We ran ωB97M-V/SMD//B3LYP-D4 with 12 explicit outer waters on the [Co(C2H3O2)(OH)(H2O)4]⁺ cation in water (octahedral, singlet, ligand bound by 1 carboxyl O; ligand, in any protonation state: acetate) and found that its intrinsic atomic orbital charge summed over the explicit outer waters is 0.35 e.